Simulation summary

Q: What does optB86b-vdW give for orthorhombic Na2SiO3 [Cmc21]?
A: The computed bandgap is 4.0 eV.